Simulation summary

Task: estimate the LDA result for TaMo3 (Pm-3m).
Answer: electronic density of states near the Fermi level (within about 0.2 eV) 1.564 states/eV per atom and average electron speed at the Fermi level 3.410 10⁵ m/s